an N vacancy near the interface of Al2O3 on Al0.25Ga0.75N(0001) (4.0 Å into the Al0.25Ga0.75N from interface 1, the Ga face, (0001), of Al0.25Ga0.75N against Al2O3) was studied in r²SCAN (remark: one site in one model; the same calculation in HSE06 missed its lab check), where its (+3/+1) charge transition level above the VBM of Al0.25Ga0.75N equals 0.04 eV and its (+1/0) charge transition level above the VBM of Al0.25Ga0.75N equals 2.65 eV.
interstitial hydrogen near the interfaces of Si3N4 with the two polar faces of Al0.25Ga0.75N (in a-Si3N4, 0.1 Å from the Si3N4/Al0.25Ga0.75N(000-1) interface (N face, interface 2), bound to 1 N for q = +1 and 1 Si for q = -1) was studied in HISS (remark: one site in one model; includes a wider rearrangement of the stack; its depth differs with its charge; the same calculation in HSE06 missed its lab check), where its (+1/-1) charge transition level above the VBM of Al0.25Ga0.75N equals 3.92 eV.
an O vacancy close to the SiO2/Al0.25Ga0.75N interface for the two polar orientations of Al0.25Ga0.75N (N-face (000-1) Al0.25Ga0.75N/a-SiO2 interface 2, site 1.4 Å into the SiO2, bonded to 2 Si) was studied in r²SCAN (remark: one site in one model; not converged with the cell's size; the same calculation in HSE06 missed its lab check), where its (+2/0) charge transition level above the VBM of Al0.25Ga0.75N equals 1.40 eV.